Compound  Case  Method  Remark  Result
short-circuited capacitor of monoclinic P21/c ZrO₂ (001) between O-terminated RuO₂(100) electrodes  8 cation planes thick, clamped to the polar phase's lattice, twofold axis a along the polar phase's long axis, rutile RuO2 strained to fit the film, abrupt single-domain model  TASK on r2SCAN+rVV10 geometries  the same calculation in HSE06 missed its lab check; an electrode reconstructed  electron injection barrier (average of top and bottom contacts) 3.09 eV; (Φp,top + Φp,bottom)/2 1.87 eV
slab of hexagonal wurtzite Al₀.₆₇Sc₀.₃₃N(0001) in contact on both sides with the (0001) surface of short-circuited ruthenium electrodes  8 cation planes thick, ordered alloy with zigzag chains of the rarer cation, hcp Ru strained to fit the film, abrupt single-domain model, with 1/3 N removed for each outermost cation at its top interface, polarized toward the top interface  HSE06 band edges on the r2SCAN+rVV10 line-up  this method missed its lab check  electron SBH at the interface on the tail side of the polarization vector 1.71 eV; electron barrier Φe at the interface with positive bound polarization charge 1.18 eV; hole Schottky barrier height with polarization pointing away from the interface 2.40 eV; hole Schottky barrier height with polarization pointing toward the interface 2.93 eV
wurtzite AlN(0001) slab between two TaC(110) contacts held at equal potential  single-domain film of 8 cation layers, sharp interfaces, rocksalt TaC electrodes strained to the film lattice  RPBE on r2SCAN+rVV10 geometries  the same calculation in HSE06 missed its lab check; an electrode reconstructed  electron SBH at the interface on the tail side of the polarization vector 2.30 eV; electron barrier Φe at the interface with positive bound polarization charge 2.22 eV; hole Schottky barrier height with polarization pointing away from the interface 2.04 eV; hole Schottky barrier height with polarization pointing toward the interface 2.12 eV
a shorted capacitor of tetragonal (P4mm) PbTiO3 (001) between Cu(001) electrodes  17 cation planes thick, ending in TiO2, fcc Cu strained to fit the film, abrupt single-domain model  PBEsol with a finer k-mesh on r2SCAN+rVV10 geometries  the same calculation in HSE06 missed its lab check; the electrode is strained by up to 8.7%; carriers spilled into the film in r2SCAN+rVV10, so barriers and fields reflect a pinned band edge, not the interface  electron SBH at the interface on the tail side of the polarization vector 0.46 eV; electron barrier Φe at the interface with positive bound polarization charge -0.41 eV; hole Schottky barrier height with polarization pointing away from the interface 1.15 eV; hole Schottky barrier height with polarization pointing toward the interface 2.02 eV
wurtzite Al₀.₆₇Sc₀.₃₃N(0001) film sandwiched between Ti-terminated TiN(111) electrodes under short-circuit conditions  d = 8 cation planes, chain-ordered alloy, rock-salt TiN strained to the film, ideal abrupt interfaces, one domain, Nb for the metal of the first electrode plane at the top interface, polarized toward the top interface  r2SCAN+rVV10  the same calculation in HSE06 missed its lab check; the electrode is strained by up to 5.6%  electron SBH at the interface on the tail side of the polarization vector 0.69 eV; electron barrier Φe at the interface with positive bound polarization charge 1.64 eV; hole Schottky barrier height with polarization pointing away from the interface 2.69 eV; hole Schottky barrier height with polarization pointing toward the interface 1.74 eV
(001)-oriented polar orthorhombic Hf₀.₅Zr₀.₅O₂ (space group Pca2_1) between short-circuited titanium-terminated TiN(111) electrodes  8 cation planes thick, ordered alloy, rock-salt TiN strained to the film, abrupt single-domain model, polarization relative to cubic fluorite, Al in place of the metal of the electrode's first plane at the top interface, polarized away from the top interface  PBEsol on r2SCAN+rVV10 geometries  the same calculation in HSE06 missed its lab check; the film became distorted at an interface  electron SBH at the interface on the tail side of the polarization vector 0.66 eV; electron barrier Φe at the interface with positive bound polarization charge 0.31 eV; hole Schottky barrier height with polarization pointing away from the interface 3.35 eV; hole Schottky barrier height with polarization pointing toward the interface 3.70 eV
(001)-oriented polar orthorhombic ZrO₂ (space group Pca2_1) between short-circuited titanium-terminated TiN(111) electrodes  thickness: 10 cation planes, electrodes: TiN (B1) strained to the film, model: abrupt single-domain, P reference: cubic fluorite  PBEsol on r2SCAN+rVV10 geometries  the same calculation in HSE06 missed its lab check; a band edge is near the Fermi level in r2SCAN+rVV10, so carriers may spill into the film; electrons in the film probably pin an interface's barrier  electron SBH at the interface on the tail side of the polarization vector 0.77 eV; electron barrier Φe at the interface with positive bound polarization charge 0.21 eV; hole Schottky barrier height with polarization pointing away from the interface 3.10 eV; hole Schottky barrier height with polarization pointing toward the interface 3.65 eV
orthorhombic (Pca2_1) HfO₂(001) ferroelectric capacitor with W(110) electrodes at zero bias  8 cation planes thick, bcc W strained to fit the film, abrupt single-domain model, polarization counted from cubic fluorite, with 1 O removed for each outermost cation at its top interface, polarized toward the top interface  HSE06 band edges on the r2SCAN+rVV10 line-up  this method missed its lab check  electron SBH at the interface on the tail side of the polarization vector 2.06 eV; electron barrier Φe at the interface with positive bound polarization charge 1.11 eV; hole Schottky barrier height with polarization pointing away from the interface 4.03 eV; hole Schottky barrier height with polarization pointing toward the interface 4.98 eV
wurtzite Al₀.₈₆Sc₀.₁₄N(0001) film sandwiched between Ta-terminated TaN(111) electrodes under short-circuit conditions  8 cation planes in the film, cation-ordered with zigzag chains of the minority species, lattice mismatch taken up by straining the rock-salt TaN, sharp-interface monodomain model  TASK on r2SCAN+rVV10 geometries  the same calculation in HSE06 missed its lab check; an electrode reconstructed  electron SBH at the interface on the tail side of the polarization vector 2.11 eV; electron barrier Φe at the interface with positive bound polarization charge 2.29 eV; hole Schottky barrier height with polarization pointing away from the interface 2.41 eV; hole Schottky barrier height with polarization pointing toward the interface 2.23 eV
a shorted capacitor of polar (Pca21) Hf0.5Zr0.5O2 (001) between RuAl(110) electrodes  8 cation planes thick, ordered alloy, CsCl-type RuAl strained to fit the film, abrupt single-domain model, polarization counted from cubic fluorite, with 1 O removed for each outermost cation at its top interface, polarized toward the top interface  HSE06 band edges on the r2SCAN+rVV10 line-up  this method missed its lab check  electron SBH at the interface on the tail side of the polarization vector 1.83 eV; electron barrier Φe at the interface with positive bound polarization charge 0.77 eV; hole Schottky barrier height with polarization pointing away from the interface 3.89 eV; hole Schottky barrier height with polarization pointing toward the interface 4.96 eV
a shorted capacitor of wurtzite Al0.67Sc0.33N (0001) between Mo(110) electrodes  8 cation planes thick, ordered alloy with zigzag chains of the rarer cation, bcc Mo strained to fit the film, abrupt single-domain model, with Nb in place of the metal of the electrode's first plane at its top interface, polarized away from the top interface  HSE06 band edges on the r2SCAN+rVV10 line-up  this method missed its lab check  electron SBH at the interface on the tail side of the polarization vector 1.02 eV; electron barrier Φe at the interface with positive bound polarization charge 1.80 eV; hole Schottky barrier height with polarization pointing away from the interface 3.25 eV; hole Schottky barrier height with polarization pointing toward the interface 2.47 eV
a shorted capacitor of wurtzite Al0.67Sc0.33N (0001) on Pt(111) and under Ti(0001)  8 cation planes thick, ordered alloy with zigzag chains of the rarer cation, fcc Pt and hcp Ti strained to fit the film, single domain, polarized toward the top interface  PBEsol with a finer k-mesh on r2SCAN+rVV10 geometries  the same calculation in HSE06 missed its lab check; an electrode reconstructed; an interface reacted  electron SBH at the interface on the tail side of the polarization vector 1.21 eV; electron barrier Φe at the interface with positive bound polarization charge 0.61 eV; hole Schottky barrier height with polarization pointing away from the interface 1.28 eV; hole Schottky barrier height with polarization pointing toward the interface 1.88 eV